With r2SCAN+rVV10, we obtain for CsPb3Br7 (space group C2/m) an electron density-of-states effective mass of 1.2 m_0, an effective density of states at the conduction band edge at 300 K of 3.2e+19 per cm³, an energy distance from the lowest conduction band to the next of 0.67 eV, an effective mass of a hole (m*<sub>h</sub>) of 1.4 m_0, a density-of-states mass m<sub>d</sub>* for holes of 3.9 m_0 and a valence band effective density of states N<sub>v</sub> at 300 K of 1.9e+20 per cm³.
Calculations on Y2(CN2)NBr (space group Cmmm) with DFT-r2SCAN yield an electron density-of-states effective mass of 0.73 m_0, an effective density of states at the conduction band edge at 300 K of 1.6e+19 per cm³, an energy distance from the lowest conduction band to the next of 0.90 eV, an effective mass of a hole (m*<sub>h</sub>) of 1.5 m_0, a density-of-states mass m<sub>d</sub>* for holes of 1.8 m_0 and a valence band effective density of states N<sub>v</sub> at 300 K of 6.2e+19 per cm³.
With DFT-r2SCAN, we obtain for CsF<sub>5</sub>MgPd (space group Imma) an electron density-of-states effective mass of 7.6 m_0, an effective density of states at the conduction band edge at 300 K of 5.2e+20 per cm³, an energy distance from the lowest conduction band to the next of 0.19 eV, an effective mass of a hole (m*<sub>h</sub>) of 1.4 m_0, a density-of-states mass m<sub>d</sub>* for holes of 4.0 m_0 and a valence band effective density of states N<sub>v</sub> at 300 K of 2e+20 per cm³.
Calculations on ordered Na<sub>0.5</sub>Li<sub>0.5</sub>PuBr<sub>4</sub> (space group P2/m) with r2SCAN+rVV10 yield an electron density-of-states effective mass of 25 m_0, an effective density of states at the conduction band edge at 300 K of 3.1e+21 per cm³, a ΔE to next CB (same spin) of 0.00 eV, a density-of-states mass m<sub>d</sub>* for holes of 31 m_0, a valence band effective density of states N<sub>v</sub> at 300 K of 4.4e+21 per cm³ and an energy separation to the next valence band of the same spin of 0.00 eV.
Calculations on Co<sub>2</sub>Na<sub>5</sub>O<sub>5</sub> (space group C2/c) with r2SCAN+U yield an electron density-of-states effective mass of 14 m_0, an effective density of states at the conduction band edge at 300 K of 1.3e+21 per cm³, a ΔE to next CB (same spin) of 0.00 eV, an effective mass of a hole (m*<sub>h</sub>) of 6.6 m_0, a density-of-states mass m<sub>d</sub>* for holes of 4.7 m_0 and a valence band effective density of states N<sub>v</sub> at 300 K of 2.6e+20 per cm³.
With DFT-r2SCAN, we obtain for BaCa2AgF8 (space group P-1) an electron density-of-states effective mass of 13 m_0, an effective density of states at the conduction band edge at 300 K of 1.2e+21 per cm³, a ΔE to next CB (same spin) of 4.23 eV, an absolute energy difference between the majority- and minority-spin conduction band edges of 4.12 eV, an effective mass of a hole (m*<sub>h</sub>) of 16 m_0 and a density-of-states mass m<sub>d</sub>* for holes of 7.1 m_0.
With DFT-r2SCAN, we obtain for RbK3(NO3)4 (space group R32) an electron density-of-states effective mass of 2.3 m_0, an effective density of states at the conduction band edge at 300 K of 8.7e+19 per cm³, an energy distance from the lowest conduction band to the next of 0.30 eV, an effective mass of a hole (m*<sub>h</sub>) of 30 m_0, a density-of-states mass m<sub>d</sub>* for holes of 13 m_0 and a valence band effective density of states N<sub>v</sub> at 300 K of 1.2e+21 per cm³.
With r2SCAN+U, we obtain for MnPO<sub>4</sub>·H<sub>2</sub>O (space group C2/c) an electron density-of-states effective mass of 17 m_0, an effective density of states at the conduction band edge at 300 K of 1.8e+21 per cm³, a ΔE to next CB (same spin) of 0.00 eV, an effective mass of a hole (m*<sub>h</sub>) of 5.2 m_0, a density-of-states mass m<sub>d</sub>* for holes of 7.2 m_0 and a valence band effective density of states N<sub>v</sub> at 300 K of 4.8e+20 per cm³.
Calculations on CdO<sub>3</sub>SrZn (space group P2<sub>1</sub>/m) with DFT-r2SCAN yield an electron density-of-states effective mass of 0.29 m_0, an effective density of states at the conduction band edge at 300 K of 3.9e+18 per cm³, an energy distance from the lowest conduction band to the next of 2.62 eV, an effective mass of a hole (m*<sub>h</sub>) of 1.6 m_0, a density-of-states mass m<sub>d</sub>* for holes of 4.1 m_0 and a valence band effective density of states N<sub>v</sub> at 300 K of 2.1e+20 per cm³.
Calculations on C<sub>8</sub>H<sub>5</sub>Cl<sub>2</sub>NO<sub>2</sub>S<sub>4</sub> (space group P-1) with r2SCAN+rVV10 yield an electron density-of-states effective mass of 8.9 m_0, an effective density of states at the conduction band edge at 300 K of 6.6e+20 per cm³, an energy distance from the lowest conduction band to the next of 0.00 eV, an effective mass of a hole (m*<sub>h</sub>) of 3.6 m_0, a density-of-states mass m<sub>d</sub>* for holes of 4.2 m_0 and a valence band effective density of states N<sub>v</sub> at 300 K of 2.1e+20 per cm³.
With DFT-r2SCAN, we obtain for CrLi<sub>2</sub>S<sub>4</sub>V (space group C2/m) an electron density-of-states effective mass of 4.9 m_0, an effective density of states at the conduction band edge at 300 K of 2.7e+20 per cm³, a ΔE to next CB (same spin) of 0.29 eV, an effective mass of a hole (m*<sub>h</sub>) of 2.4 m_0, a density-of-states mass m<sub>d</sub>* for holes of 5.1 m_0 and a valence band effective density of states N<sub>v</sub> at 300 K of 2.9e+20 per cm³.
With DFT-r2SCAN, we obtain for F<sub>6</sub>InLa (space group Fm-3m) an electron density-of-states effective mass of 0.80 m_0, an effective density of states at the conduction band edge at 300 K of 1.8e+19 per cm³, an energy distance from the lowest conduction band to the next of 0.53 eV, an effective mass of a hole (m*<sub>h</sub>) of 2.0 m_0, a density-of-states mass m<sub>d</sub>* for holes of 13 m_0 and a valence band effective density of states N<sub>v</sub> at 300 K of 1.2e+21 per cm³.